formula, symmetry, case, method, "energy gap E_g of the band structure used, at the HSE06+SOC level [eV]"
tetragonal AlGaSb₂, #122, "temperature: 900, bands: hse06, carriers: electrons, doping: 19", r2SCAN's bands fitted to HSE06's (with spin-orbit coupling), 1.20
monoclinic Cu₂Ga₂Se₃Te, #5, -, r2SCAN's bands fitted to HSE06's (with spin-orbit coupling), 1.25
tetragonal HgTe₂Zn, #122, -, r2SCAN's bands fitted to HSE06's (with spin-orbit coupling), 0.79
sphalerite (SZn), -, -, r2SCAN's bands fitted to HSE06's (with spin-orbit coupling), 3.41
rhombohedral CMgN₂, #166, -, r2SCAN's bands fitted to HSE06's (with spin-orbit coupling), 5.15
CuBeGaSe3, I-42d, "temperature: 600, bands: hse06, carriers: electrons, doping: 19", r2SCAN's bands fitted to HSE06's (with spin-orbit coupling), 2.12
monoclinic Cd₃STe₂, #9, "temperature: 600, bands: hse06, carriers: electrons, doping: 19", r2SCAN's bands fitted to HSE06's (with spin-orbit coupling), 1.29
chalcopyrite As₂CdSi, -, -, r2SCAN's bands fitted to HSE06's (with spin-orbit coupling), 1.43